Calculated properties

A technetium atom occupying a gallium lattice site in zinc-blende gallium phosphide (charge -1, spin 1/2, about C3v symmetry, nucleus: P with 4 Ga at 2.35 to 2.37 Å, 6.02 Å from the atom with the most spin, mean of 3 alike) was studied in HSE06 hybrid DFT (remark: the isotropic part lacks core polarization), where its isotropic ³¹P hyperfine coupling a equals 75.3 MHz and its axial ³¹P hyperfine coupling b (A∥ = a + 2b) equals 5.19 MHz. Within DD-PBE0 on HSE06 geometries, the (O(P) + O(P)) complex in cubic InP (space group F4̄3m, #216) (charge +1, spin 1/2, about Cs symmetry, nucleus: P with 4 In at 2.56 to 2.63 Å, 4.46 Å from the atom with the most spin, mean of 2 alike) (remark: this charge is never the stable one; the isotropic part lacks core polarization) is found to have an isotropic ³¹P hyperfine coupling a of 34.8 MHz and an axial ³¹P hyperfine coupling b (A∥ = a + 2b) of 5.49 MHz. The (P(Ge) + Y(Ge)) complex in quartz-type GeO₂ (charge +1, spin 1/2, about C1 symmetry, nucleus: P with 4 O at 1.49 to 1.56 Å, part of the defect, 3.65 Å from the atom with the most spin) was studied in HSE06 hybrid DFT (remark: a lower, rearranged state exists; the isotropic part lacks core polarization), where its isotropic ³¹P hyperfine coupling a equals -0.54 MHz and its axial ³¹P hyperfine coupling b (A∥ = a + 2b) equals 0.60 MHz. The (B(Si) + P(Si)) complex in hafnon (HfSiO₄) (charge -1, spin 1/2, about C1 symmetry, nucleus: P with 4 O at 1.60 to 1.68 Å, part of the defect and with the most spin) was studied in PBEsol on HSE06 geometries (remark: this charge is never the stable one; the isotropic part lacks core polarization; in a test radical the isotropic part was over 25% off the all-electron value), where its isotropic ³¹P hyperfine coupling a equals 2741 MHz and its axial ³¹P hyperfine coupling b (A∥ = a + 2b) equals 112 MHz.